DFT results

Crystal & Symmetry & Theory & G-modulus [GPa] & Young's modulus E [GPa] \\
\hline
triclinic PbHfSiO5 & P-1 & r2SCAN & 61 & 150 \\